First-principles data

TiS2 in P-3m1; PBE+D3(BJ) (remark: without LO-TO splitting); maximum zone-center phonon frequency (no LO-TO splitting) 382 cm-1
Ga₄AsSb₃ in #160, +4.5% biaxial strain parallel to (0001); PBE+D3(BJ); average volume per atom 29.5 Å^3/atom
Ti₆SeS₅ in #187, -1.5% biaxial strain parallel to (0001); GGA-PBEsol; average DOS within approximately ±0.4 eV of the Fermi level 0.501 states/eV per atom; E(ε) − E(0) 5.523 meV/atom; average of the two in-plane principal stresses (tension taken as positive) -3.897 GPa
BaTiO₃ in #38; GGA-PBE (remark: doubtful); wavenumber of the lowest-lying optical phonon at the Brillouin zone centre (negative if imaginary) -49.70 cm-1